Simulation summary

formula	space group	case	functional	remark	ionization energy [eV]
Na₄CdP₂	R3̄m	(101̄4) face, terminated by Na (out of NaP) over P (out of NaP) and Na, from the bulk band edges	r2SCAN+rVV10	-	3.2
Sr₃V₂H₂O₅	Immm	(101) face, terminated by Sr over O, from the bulk band edges	DFT-HSE06	-	3.1
α-triphosphorus pentanitride	C2/c	(110) face, terminated by half a plane of P₂N₄ over P, from the bulk band edges	DFT-HSE06	-	7.0
AlWO4	C2/m	(20-1) surface, ending in O over O and Al, from the bulk band edges	r2SCAN+U	-	7.4
BaCuV₂O₇	Pnma	(101) face, terminated by 2 O over Cu, V, 2 O and 2 O, from the bulk band edges	DFT-HSE06	-	8.9
ordered Ge₀.₃₁₂₅Si₀.₆₈₇₅	Cm	(001) face, terminated by half a plane of Ge over Ge and Ge, from the bulk band edges	DFT-r2SCAN	-	4.7
Cs2PtH6	Fm-3m	(111) surface, ending in Cs over 3 H, from the bulk band edges	DFT-HSE06	-	5.5
Na₂Mg₂FeH₈	Pbam	(110) face, terminated by H over 2 Na, from the bulk band edges	DFT-HSE06	-	4.5
MgGa2SnAs4	I-42m	(001) surface, ending in half a plane of Ga over 2 As, from the bulk band edges	r2SCAN+rVV10	-	5.1
CaSnO₂S	P4mm	(100) face, terminated by half a plane of SnOS over CaO, from the bulk band edges	DFT-r2SCAN	-	6.2
BaLaCuS3	Pnma	(001) surface, ending in Cu over S, from the bulk band edges	DFT-r2SCAN	-	5.0
o-phosphorus pentoxide	-	(110) face, terminated by O over O and P, from the bulk band edges	DFT-r2SCAN	-	10.9
Ni3(BO3)2	Pnnm	(001) surface, ending in Ni over 2 O, from the bulk band edges	DFT-HSE06	-	6.8
ordered Mg₀.₅Hg₀.₅S	Cm	(010) face, terminated by MgHgS₂ over MgHgS₂, from the bulk band edges	DFT-r2SCAN	-	6.0
cesium hydrosulfide (CsSH)	I4/m	(110) face, terminated by H over Cs₂S₂, from the bulk band edges	r2SCAN+rVV10	-	4.5
Mn2TiS6	P-3m1	(0001) surface, ending in S over Ti, from the bulk band edges	DFT-HSE06	-	6.0
holmium phosphate (HoPO₄)	I4₁/amd	(100) face, terminated by O over HoPO₂, from the bulk band edges	DFT-r2SCAN	4f levels left out	8.0
tetragonal tungsten trioxide	P4/nmm	(101) face, terminated by half a plane of O over O, from the bulk band edges	DFT-r2SCAN	-	8.8
CsB3O5	P212121	(001) surface, ending in half a plane of O over B, half a plane of O, O, Cs, B, B, O, O, O, O, B, B, Cs, O, 2 O, B, B, 2 O and O, from the bulk band edges	DFT-r2SCAN	-	7.7
Nb2Rh2GaSb	I-42d	(101) surface, ending in half a plane of Rh over NbSb, Rh and NbGa, from the bulk band edges	DFT-r2SCAN	-	4.4
chalcopyrite ZnSiSb₂	-	(110) face, terminated by ZnSiSb₂ over ZnSiSb₂, from the bulk band edges	DFT-HSE06	-	4.8
monoclinic praseodymium aluminum borate	-	(001) face, terminated by O over O and B, from the bulk band edges	DFT-HSE06	4f levels left out	8.2
α-zinc diphosphide	P4₃2₁2	(101) face, terminated by ZnP over P, from the bulk band edges	DFT-r2SCAN	-	5.5
Tm₂(C₂O₄)₃·6H₂O	P1̄	(112) face, terminated by 2 O over H, from the bulk band edges	DFT-HSE06	4f levels left out	7.9
Ti₃Sn₇O₂₀	Cmmm	(100) face, terminated by 5 O over Ti₃Sn₇O₁₀, from the bulk band edges	DFT-HSE06	-	8.8
Ba₂MgH₆	P3̄m1	(0001) face, terminated by Ba over 3 H, from the bulk band edges	DFT-HSE06	-	4.1
AgCrF7	Pnma	(010) surface, ending in 2 F over AgCrF3, from the bulk band edges	DFT-r2SCAN	-	8.3
CsAgO	I4/mmm	(101) surface, ending in half a plane of Cs over O, from the bulk band edges	DFT-HSE06	-	3.4
NaHgPO4	Cmcm	(010) surface, ending in half a plane of O over Hg, from the bulk band edges	DFT-r2SCAN	-	7.0
vacancy-ordered double perovskite potassium hexabromoplatinate(IV)	-	(110) face, terminated by 2 Br over K₂PtBr₂, from the bulk band edges	DFT-HSE06	-	7.3
Y2MoO6	P42/mnm	(110) surface, ending in O over 2 O, from the bulk band edges	DFT-r2SCAN	-	6.9
Ag₂CuPS₄	I4̄	(101) face, terminated by half a plane of Ag over S, from the bulk band edges	DFT-HSE06	-	5.8